{"compound": "B2 MgPd", "method": "PBEsol", "formation energy per atom [eV per atom]": -0.7}
{"compound": "Rb5PBr2", "space_group": "P4/mmm", "method": "PBEsol", "formation energy per atom [eV per atom]": -0.9}
{"compound": "petedunnite (CaZnSi2O6)", "space_group": "C2/c", "method": "SevenNet-l3i5 (machine-learned potential)", "formation energy per atom [eV per atom]": -2.6}
{"compound": "orthorhombic In₄LaNi", "space_group": "Cmcm, orthorhombic", "method": "PBE", "formation energy per atom [eV per atom]": -0.4}
{"compound": "monoclinic ordered Hf₀.₅Zr₀.₅Si", "space_group": "P2₁/c, monoclinic", "method": "r2SCAN+SOC", "remark": "doubtful: it includes the strain energy of another functional's geometry", "formation energy per atom [eV per atom]": -0.9}
{"compound": "cubic IrMoSi", "space_group": "F-43m, cubic", "method": "LDA", "formation energy per atom [eV per atom]": -0.3}
{"compound": "hexagonal AgNiRu₆", "space_group": "P-6m2, hexagonal", "method": "vdW-DF-C09", "remark": "doubtful: it includes the strain energy of another functional's geometry", "formation energy per atom [eV per atom]": 0.4}
{"compound": "monoclinic Cd₂O₈Sn₃", "space_group": "C2/m, monoclinic", "method": "MACE-MPA-0 (machine-learned potential)", "formation energy per atom [eV per atom]": -1.6}